- Ru2CoNiAl4 in I4/mmm, (100) surface, 10.4 Å film: TM work function 4.86 eV
- GaAl2P3 in P31m, Ge substituting for Ga, 1 in 6: DFT-r2SCAN substitution energy 1.83 eV